ZrTe<sub>5</sub> (space group Cmcm), zirconium-site tin, substituted fraction x = 1/6; HSE06+D3(BJ) (remark: doubtful); substitution energy: 4.7 eV
LaRhSn<sub>2</sub> (space group R-3m), rhodium-site palladium, substituted fraction x = 1/8; GGA-PBEsol; substitution energy: -0.3 eV
Ba2AgZn3Sb4 (space group C222), Sn substituting for Sb (site 1 of 3), 1 in 12; r²SCAN; substitution energy: 0.2 eV
xifengite (Fe<sub>5</sub>Si<sub>3</sub>), silicon-site copper, substituted fraction x = 1/12; MS-PBEl (remark: doubtful: it includes the strain energy of another functional's geometry); substitution energy: 1.7 eV
ordered Ga<sub>0.375</sub>Al<sub>0.625</sub>As (space group Pm), aluminum-site cadmium (site 2 of 5), substituted fraction x = 1/10; GGA-PBEsol; substitution energy: 1.5 eV
Ta<sub>3</sub>Nb<sub>3</sub>AsP<sub>5</sub> (space group P1), tantalum-site hafnium (next to 4 As and 2 P), substituted fraction x = 1/12; BEEF-vdW; substitution energy: -0.4 eV
RuAsO4 (space group I41md), N substituting for O (next to 2 As and 1 Ru), 1 in 16; MACE-MPA-0 (machine-learned potential); substitution energy: 2.9 eV
UCo<sub>2</sub>Ge<sub>2</sub> (space group I4/mmm), cobalt-site copper, substituted fraction x = 1/10; GGA-PBEsol (remark: doubtful); substitution energy: 0.6 eV
perovskite KFeF<sub>3</sub>, potassium-site strontium, substituted fraction x = 1/8; r2SCAN+rVV10 (remark: doubtful: the cells may be in different spin or electronic states, so their differences needn't come from the stated change); substitution energy: -2.6 eV
MnNi<sub>3</sub> (space group P6<sub>3</sub>/mmc), manganese-site cadmium, substituted fraction x = 1/6; OFR2 (remark: doubtful: it includes the strain energy of another functional's geometry); substitution energy: 1.1 eV
NbIrNiZn (space group I-4m2), nickel-site cobalt, substituted fraction x = 1/8; MACE-MPA-0 (machine-learned potential); substitution energy: 0.2 eV
MgAuAg<sub>3</sub> (space group C2/c), magnesium-site lithium, substituted fraction x = 1/6; r²SCAN; substitution energy: 0.1 eV
ZrTa<sub>2</sub>Si<sub>2</sub> (space group P4/mbm), zirconium-site tungsten, substituted fraction x = 1/6; GGA-PBEsol; substitution energy: 1.5 eV
BaPt4Ge12 (space group Im-3), Cu substituting for Pt, 1 in 8; r2SCAN+SOC (remark: doubtful: it includes the strain energy of another functional's geometry); substitution energy: 1.7 eV
Ga<sub>6</sub>NP<sub>2</sub>As<sub>3</sub> (space group Pm), nitrogen-site sulfur, substituted fraction x = 1/4; GGA-PBEsol; substitution energy: -1.7 eV
Ga2S2Te, As substituting for Te in a sheet, 1 in 12; r²SCAN; substitution energy: 0.5 eV
wurtzite MgSe (space group P63mc), I substituting for Se, 1 in 36; HSE; substitution energy: 2.7 eV
Zr<sub>3</sub>CN<sub>2</sub> (space group P-6m2), nitrogen-site oxygen (site 1 of 2), substituted fraction x = 1/12; r²SCAN; substitution energy: -2.0 eV
Ga4NP2As (space group Cm), Si substituting for N, 1 in 4; PET-OMAD-S+D3(BJ) (machine-learned potential); substitution energy: 1.1 eV
Heusler TaCo<sub>2</sub>Al, tantalum-site sodium, substituted fraction x = 1/8; MS-PBEl (remark: doubtful: it includes the strain energy of another functional's geometry); substitution energy: 3.5 eV
TaMoSiC3 (space group P3m1), B substituting for C (next to 3 Mo and 1 Ta), 1 in 12; TM (remark: doubtful: it includes the strain energy of another functional's geometry); substitution energy: 0.6 eV
Ba<sub>2</sub>MgAl<sub>3</sub>Ge<sub>4</sub> (space group C222), aluminum-site lead (5-fold site), substituted fraction x = 1/9; LDA (remark: doubtful: it includes the strain energy of another functional's geometry); substitution energy: 0.9 eV
Rh<sub>3</sub>Al (space group I4/mmm), aluminum-site lead, substituted fraction x = 1/8; r2SCAN+rVV10; substitution energy: 2.3 eV
Ba<sub>2</sub>AuInO<sub>4</sub> (space group P4/mmm), indium-site thallium, substituted fraction x = 1/4; mBEEF (remark: doubtful: it includes the strain energy of another functional's geometry); substitution energy: 3.0 eV
Zr<sub>3</sub>O (space group P6<sub>3</sub>22), oxygen-site bromine, substituted fraction x = 1/6; vdW-DF2; substitution energy: 6.4 eV
HfZrMoN<sub>3</sub> (space group P6<sub>3</sub>mc), nitrogen-site carbon (next to 3 Hf and 3 Mo), substituted fraction x = 1/24; HSE; substitution energy: 0.3 eV
Ti<sub>2</sub>Ag (space group I4/mmm), titanium-site indium, substituted fraction x = 1/18; HSE; substitution energy: 0.0 eV
In<sub>5</sub>AlAs<sub>6</sub> (space group Pm), indium-site silicon (site 5 of 5), substituted fraction x = 1/10; r²SCAN (remark: doubtful); substitution energy: 1.4 eV
Ge-III, substitutional cadmium (site 1 of 2), substituted fraction x = 1/48; rVV10 (remark: doubtful: it includes the strain energy of another functional's geometry); substitution energy: 1.2 eV
MnNiN<sub>2</sub> (space group I-42d), nickel-site copper, substituted fraction x = 1/8; r²SCAN; substitution energy: 0.6 eV
super-Cmcm InSb, indium-site copper (site 2 of 2), substituted fraction x = 1/12; AM05 (remark: doubtful: it includes the strain energy of another functional's geometry); substitution energy: 1.1 eV
Nb<sub>2</sub>Pd<sub>4</sub>InGa (space group Pmmm), palladium-site lithium, substituted fraction x = 1/16; MACE-MPA-0 (machine-learned potential); substitution energy: 0.8 eV